DFT results

[DFT-PBEsol] a 6-atom Nb cluster on Rh(111), unreacted with the surface (remark: the same calculation in r2SCAN+rVV10 missed its lab check): energy difference between heaped or upright and flat-lying structures (former minus latter) = 1.03 eV
[DFT (r2SCAN)] amorphous Ga-Zn oxide (Ga:Zn = 2:1), Ga atom (bonded to 4 O; 3.57 Å from the defect) at an O vacancy holding two H (charge +2; as one H on metal and a hydroxyl; the missing O was bonded to 2 Ga and 2 Zn; nearest metals Ga at 1.7 Å, Ga at 2.3 Å, Zn at 2.4 Å, Zn at 2.5 Å and Ga at 3.5 Å) (remark: such values missed their lab check; a learned potential made the glass): ⁷¹Ga quadrupole coupling constant (C_Q) = -19.2 MHz, EFG asymmetry parameter η = 0.83
[r2SCAN ΔSCF on r2SCAN+rVV10 geometries] hydroxyl-covered monoclinic HfO2(-111) with OH densities of 2.3 nm⁻² (terminal) and 2.3 nm⁻² (bridging), surface Hf atom (bonded to 6 O, and to Cl of the adsorbate; 1.8 Å below the adsorbate-free surface's top heavy atom; one of 2 alike) beside intact adsorbed InCl3, coverage 0.76 × 10¹⁴ cm⁻² (remark: its lab check passed, but had no case like this; its calibration, in a metal, may not carry over; less sure for a transition metal in a compound): Hf 4f7/2 core-level binding energy (CLBE, from the surface's pre-adsorption vacuum level, aligned to one measured peak) = 21.43 eV
[hybrid DFT (HSE06)] B4 ZnO, defect pair of an Ag atom occupying a Zn lattice site and a N atom occupying an O lattice site, charge +2, spin 1, about Cs symmetry, nucleus: O with 4 Zn at 1.91 to 2.06 Å, 4.68 Å from the atom with the most spin: ¹⁷O HFC principal value A_ii (lowest in magnitude) = 1.51 MHz, principal component of A(¹⁷O) with the second-largest magnitude = 1.78 MHz, ¹⁷O principal hyperfine coupling constant (largest in magnitude) = 3.82 MHz, core correction A_1c to the ¹⁷O Fermi-contact hyperfine coupling = -0.59 MHz
[rev-vdW-DF2//r2SCAN+rVV10] hydroxylated (0001) surface of α-quartz SiO2 with 9.7 geminal silanol groups nm⁻², etch step (*O)2Si(OH)2 + HCl(g) + H2O(g) → (*O)2SiCl(OH) + H2O(g) + H2O(g) (HCl replacing OH, with H2O as the proton's relay), 1.44 nm^2 surface supercell (remark: r2SCAN+rVV10 missed its lab check on barriers; a higher saddle may lie on the way; the saddle covers only a later part of the step): E_a from the adsorbed state = 1.21 eV, saddle-point energy relative to the separated reactants = 0.34 eV, overall activation energy with desorption included, taken as the largest climb from any state to a later one = 1.35 eV
[LAK on r2SCAN geometries] amorphous indium-zinc oxide (1:3 In:Zn), O atom (bonded to 1 In and 3 Zn; 3.01 Å from the defect) at an O vacancy holding two H (charge 0; as two H on metals; the missing O was bonded to 4 Zn; nearest metals Zn at 1.7 Å, Zn at 2.0 Å, Zn at 2.5 Å, Zn at 3.1 Å and Zn at 3.4 Å) (remark: such values missed their lab check; a learned potential made the glass; includes a lasting rearrangement of the glass): C_Q(¹⁷O) = -2.87 MHz
[r2SCAN+rVV10] β-Si3N4(0001) with 6.0 NH2 and 6.0 NH per nm², band of the antisymmetric Si-C stretch of CH3 bonded to Si (mixed with the rock of CH3 bonded to Si; skeletal bend at Si bonded to two C and two N; the higher in wavenumber of 2 such; one mode per cell) at the reacting site after the step N-H* + SiMe2(NMe2)2 → N-SiMe2(NMe2)* + HNMe2, 1.5 nm² cell (remark: the product may have lower forms): bond length averaged over the stretching bonds = 1.870 Å, longitudinal Cartesian force constant between the bonded atoms = 14.4 eV/Å², participation of the named motion in the band = 40 %
[DFT (r2SCAN)] Ar at the [1-210](10-11) STGB in hcp Ru (tilt axis [1-210], boundary plane (10-11)), one segregated atom for every 0.66 nm² of boundary (remark: this method missed its lab check): impurity segregation energy from substitutional solution in bulk ruthenium, energetically most favourable site (negative if bound) = -0.96 eV
[hybrid DFT (HSE06)] O vacancy near the interface of Hf0.5Zr0.5O2/SiO2 on the (001) surface of Si, 0.1 Å into the amorphous SiO2 from interface 2, the first interface of SiO2 with Hf0.5Zr0.5O2, at a site bonded to 1 Hf + 1 Si + 1 Zr (remark: one site in one model; this method missed its lab check): E(+1/0) − E_V, with E_V of Si = 1.02 eV, depth of the (+1/0) transition level below the Si conduction band edge = 0.11 eV, (+1/0) charge transition level above the VBM of amorphous SiO2 = 4.50 eV, thermodynamic transition level (+1/0), energy below the conduction band minimum of amorphous SiO2 = 2.97 eV, (+1/0) charge transition level above the VBM of amorphous Hf0.5Zr0.5O2 = 4.12 eV, thermodynamic transition level (+1/0), energy below the conduction band minimum of amorphous Hf0.5Zr0.5O2 = 1.19 eV
[HISS] an N dangling bond (backed by three Ga) with Se in place of the N near the interface of Si3N4 on the polar faces of GaN, 1.0 Å into the GaN from interface 2, the N face, (000-1), of GaN against Si3N4 (remark: one site in one model; the same calculation in HSE06 missed its lab check): energy of the +2/+1 transition level relative to the valence-band edge of GaN = 1.04 eV, energy of the +1/0 transition level relative to the valence-band edge of GaN = 1.35 eV
[rev-vdW-DF2] transition state for S diffusion into Pd(111), 1.7 S/nm², most stable subsurface site at depth ≤ 2.15 Å ↔ most stable site at depth 2.15–4.3 Å (remark: the saddle leads to a state with a displaced host atom): frequency ν of the softer of the two S vibrations perpendicular to the diffusion path, host held fixed = 299 cm^-1, upper transverse-mode frequency of sulfur in the rigid-lattice approximation = 366 cm^-1
[PW6B95-D3(BJ)//ωB97X-D3(BJ)] pre-reaction complex for the gas-phase abstraction reaction HfF4 + SiCl3 → HfF3 + SiCl3F, calculated as a doublet (remark: not checked against measurements; strong spin-orbit coupling is left out): H − H(separated reactants) at 298 K = -22.3 kJ mol⁻¹